Simulation summary

antipolar orthorhombic (Pbca) ZrO2 with Tb on 6.25% of the cation sites and compensating vacancies on 1.56% of the O sites, stress-free, one quasi-random Zr30Tb2O63 cell | r2SCAN+rVV10 | effective coordination number of Tb 6.4 | mean bond length of Tb 2.281 Å | effective coordination number of Zr 6.7 | mean bond length of Zr 2.147 Å | effective coordination number of O 3.4 | mean bond length of O 2.151 Å